{"formula": "an N dangling bond (backed by three Ga) near the interface of Si3N4 on GaN(1-100)", "case": "1.1 Å into the GaN from interface 2, Fermi level at the VBM of GaN, against H2 molecules", "xc": "HSE", "remark": "one site in one model; not checked against measurements", "formation energy from the H-passivated site (charge 0) [eV]": 2.43, "formation energy from the H-passivated site (charge -1) [eV]": 3.99}